[r2SCAN on r2SCAN+rVV10 geometries] hydrogen-passivated Si0.5Ge0.5(100)-2×1 surface (one H on each dimer atom), Hf atom (in Cl3Hf; bonded to 3 Cl, and to Si of the surface) of the adsorbed product of the step Si-H* + HfCl4 → Si-HfCl3* + HCl, adsorbed at an areal density of 0.82/nm² (remark: one random arrangement of the alloy; the product may have lower forms): ground-state Bader charge of Hf = 2.08 e
[PBEsol] S at the Σ9 (111)/(-1-15)[1-10] ATGB of fcc Cu, one solute per 1.00 nm² of boundary area (remark: only its sign in r2SCAN was checked against measurements): Rice-Wang embrittlement energy per solute atom, signed negative for embrittlers and positive for cohesion enhancers, solute not redistributed after cleavage = -1.37 eV
[r2SCAN-D4//ωB97X-D3(BJ)] the gas-phase ion-pair formation e⁻ + Ru(acac)2(CO) → Ru(acac)2⁻ + CO⁺ + e⁻, acac: acetylacetonato (remark: not checked against measurements): thermochemical threshold E_th(0 K) = 14.74 eV
[ωB97M-V//r2SCAN+rVV10 with a CCSD(T) cluster correction] H-terminated Ge(110), reaction AsH3(g) + H* → AsH2* + H2(g) (exchange with a surface group; the two bonds swap partners) at a surface Ge atom, 1.36 nm² surface cell (remark: not checked against measurements): ΔE_ads before reaction (negative if bound) = -0.18 eV, reaction energy ΔE, separated reactants → separated products = -0.49 eV, E_rxn with the gaseous product still adsorbed, relative to the separated reactants = -0.54 eV, desorption energy of the gaseous product = 0.05 eV
[ωB97M-V//ωB97X-D3(BJ)] ionizing electron–CrO2Cl(NH2) collision producing CrO2Cl + NH2⁺ + 2e in the gas phase (remark: not checked against measurements; unsure, as CCSD(T) disagrees; the double hybrid and the other functionals disagree): thermochemical threshold E_th(0 K) = 13.81 eV
[LAK on r2SCAN geometries] amorphous Ga2O3, Ga atom (bonded to 5 O; to 4 O without the defect; 2.51 Å from the defect) at interstitial H (charge -1; as a hydroxyl; nearest metals Ga at 2.5 Å, Ga at 2.5 Å, Ga at 2.6 Å, Ga at 2.7 Å and Ga at 2.7 Å) (remark: such values missed their lab check; a learned potential made the glass; metals trap two of the electrons, and in HSE06 such forms are almost never as stable as charge +1; includes a lasting rearrangement of the glass): nuclear quadrupole coupling constant C_Q of ⁷¹Ga = -15.4 MHz
[r2SCAN+rVV10] a shorted capacitor of tetragonal (P4mm) PbTiO3 (001) between Ir(001) electrodes, 17 cation planes thick, ending in PbO, fcc Ir strained to fit the film, abrupt single-domain model (remark: this method missed its lab check; includes any change in the interface's bonding): ΔΦ_B for electrons (P away from electrode − P toward electrode) = -0.21 eV, n-type SBH difference between polarization states (away from minus toward the electrode, scaled to large film thickness) = -0.20 eV, screening length λ_eff = -0.010 Å
[r2SCAN + transition-state theory with r2SCAN vibrations] Hf2Si (I4/mcm), Hf on Si's site paired with one Si vacancy (remark: this method missed its lab check on diffusion in compounds): base-10 logarithm of the c-axis defect diffusivity in cm²/s at 300 °C = -23.2
[B2GP-PLYP-D3(BJ)//ωB97X-D3(BJ)] gaseous MoCpMe⁺, quartet, cation of: (cyclopentadienyl)(methyl)molybdenum: electronic energy difference E(doublet) − E(quartet) = 0.32 eV
[r2SCAN+rVV10] silicon (100) surface in the 2×1 reconstruction with one hydrogen atom at each end of every dimer, etch step (*Si)2(*SiH)SnH + HCl(g) → (*Si)2SnHCl + *SiH2 (HCl breaking the Sn-Si dimer bond; Sn in place of the reacting Si atom), 1.18 nm² surface cell (remark: its k-points omit Γ, so the gap may be too wide): slab valence band maximum (VBM) including surface states, relative to vacuum, before reaction = -5.16 eV, position of the slab's lowest empty level prior to reaction, with the vacuum level set to zero = -3.50 eV
[HSE06 (partly with r2SCAN force constants) + T-matrix and Boltzmann transport] GaP (gallium monophosphide), Zn_i defect, N_defect = 1e20 cm^-3, charge state +2, free-carrier scattering omitted (remark: the same calculation in r2SCAN missed its lab check on dopants that give free carriers; the defect's scattering is probably a little low): lattice contribution to the thermal conductivity at 200 K = 59.9 W m-1 K-1, lattice contribution to the thermal conductivity at 400 K = 33.0 W m-1 K-1, lattice contribution to the thermal conductivity at 600 K = 23.7 W m-1 K-1
[r2SCAN] Ru impurity at the coincidence-matched Cu(111)/Ta(110) (bcc) heterointerface, most stable site, 1 solute atom per 0.78 nm² of interface area, commensurate at 14:10 surface cells, rotation 10.2°, ε(Ta) = 3.1% and -2.7% (remark: an idealized interface, with no sites tried inside the Ta): r_min(Ru–Ta) measured from the solute = 2.49 Å, r_min(Ru–Cu) measured from the solute = 2.55 Å, Bader charge on the Ru solute atom = -0.70 e, Ru solute Voronoi volume = 13.5 Å3